Computed values

cubic rubidium strontium iridium hydride (RbSrIrH6) (F-43m, no. 216) by r²SCAN → gap slope with pressure 16.9 meV/GPa, calculated gap slope with log volume -0.60 eV, calculated least direct gap slope with log volume -0.91 eV, hydrostatic bulk modulus 35.6 GPa
CaCuCo2F8 (Cmmm) by r2SCAN+U → gap slope with pressure -31.9 meV/GPa, calculated gap slope with log volume 2.85 eV, calculated least direct gap slope with log volume 2.85 eV, log moment slope with log volume 0.06, hydrostatic bulk modulus 89.5 GPa